DFT (r2SCAN) run on Sr2PdO3 in Immm, (001) surface plane finished: surface energy per unit area = 0.7 J m-2